ZrNbGe2Sb2 [P4mm, no. 99], -3% equibiaxial strain in (001); DFT-PBEsol; lowest optical-branch frequency at the BZ center (negative for an imaginary mode): 111.6 cm^-1
WRu2Si [P4/mmm, no. 123]; PET-MAD-S 1.6 (machine-learned potential); lowest optical-branch frequency at the BZ center (negative for an imaginary mode): 118.3 cm^-1